Simulation summary

BiTaS2Se2 (P3m1, no. 156); LDA; density of states within about 0.2 eV of the Fermi level 0.710 states/eV per atom